Computed values

Au/Cu(111) (single adatom, B step, triangular microfacet) by RPBE (remark: the same calculation in r2SCAN+rVV10 missed its lab check on barriers) -> hopping barrier on the upper terrace 0.060 eV, hopping barrier along the step's foot 0.359 eV, barrier for descending the step by a hop, from its upper edge 0.310 eV, Ehrlich-Schwoebel barrier by a hop (descent saddle less terrace saddle) 0.154 eV, barrier for descending the step by exchange, from its upper edge 0.251 eV, Ehrlich-Schwoebel barrier by exchange (descent saddle less terrace saddle) 0.096 eV
a single Ru adatom at a B step (with a triangular microfacet), with Zn in every third site of its edge, of Ru(0001) by r²SCAN+rVV10 (remark: this method missed its lab check on barriers; the program warned about an electronic state; functionals disagree on its spin; the slab's magnetism may be an artefact; the added element's arrangement is assumed) -> hopping barrier on the upper terrace 0.624 eV, hopping barrier along the step's foot 0.907 eV, barrier for descending the step by a hop, from its upper edge 0.784 eV, Ehrlich-Schwoebel barrier by a hop (descent saddle less terrace saddle) 0.426 eV, barrier for descending the step by exchange, from its upper edge 0.192 eV, Ehrlich-Schwoebel barrier by exchange (descent saddle less terrace saddle) -0.167 eV
W/Rh(111) (single adatom, B step, triangular microfacet) by RPBE (remark: the same calculation in r2SCAN+rVV10 missed its lab check on barriers; the adatom is metastable, as it's lower once it enters or rearranges the surface) -> hopping barrier on the upper terrace 0.413 eV, hopping barrier along the step's foot 0.431 eV, barrier for descending the step by a hop, from its upper edge 0.910 eV, Ehrlich-Schwoebel barrier by a hop (descent saddle less terrace saddle) 0.890 eV, barrier for descending the step by exchange, from its upper edge 0.081 eV, Ehrlich-Schwoebel barrier by exchange (descent saddle less terrace saddle) 0.061 eV
lone iridium adatom at a close-packed Ir(100) step by RPBE (remark: the same calculation in r2SCAN+rVV10 missed its lab check on barriers) -> hopping barrier on the upper terrace 1.014 eV, hopping barrier along the step's foot 0.990 eV, barrier for descending the step by a hop, from its upper edge 1.275 eV, Ehrlich-Schwoebel barrier by a hop (descent saddle less terrace saddle) 0.225 eV, barrier for descending the step by exchange, from its upper edge 1.122 eV, Ehrlich-Schwoebel barrier by exchange (descent saddle less terrace saddle) 0.072 eV
Rh adatom at a close-packed Mo(110) step by GGA-PBEsol (remark: the same calculation in r2SCAN+rVV10 missed its lab check on barriers) -> hopping barrier on the upper terrace 0.724 eV, hopping barrier along the step's foot 0.513 eV, barrier for descending the step by a hop, from its upper edge 1.176 eV, Ehrlich-Schwoebel barrier by a hop (descent saddle less terrace saddle) 0.702 eV, barrier for descending the step by exchange, from its upper edge 0.958 eV, Ehrlich-Schwoebel barrier by exchange (descent saddle less terrace saddle) 0.485 eV
Cu adatom at a close-packed Al(100) step by RPBE (remark: the same calculation in r2SCAN+rVV10 missed its lab check on barriers) -> hopping barrier on the upper terrace 0.826 eV, hopping barrier along the step's foot 0.542 eV, barrier for descending the step by a hop, from its upper edge 0.902 eV, Ehrlich-Schwoebel barrier by a hop (descent saddle less terrace saddle) 0.059 eV, barrier for descending the step by exchange, from its upper edge 0.618 eV, Ehrlich-Schwoebel barrier by exchange (descent saddle less terrace saddle) -0.224 eV
isolated Cu adatom at the A step of stepped Co(0001) (square microfacet) by r²SCAN+rVV10 (remark: this method missed its lab check on barriers) -> hopping barrier on the upper terrace 0.076 eV, hopping barrier along the step's foot 0.239 eV, barrier for descending the step by a hop, from its upper edge 0.651 eV, Ehrlich-Schwoebel barrier by a hop (descent saddle less terrace saddle) 0.605 eV, barrier for descending the step by exchange, from its upper edge 0.369 eV, Ehrlich-Schwoebel barrier by exchange (descent saddle less terrace saddle) 0.323 eV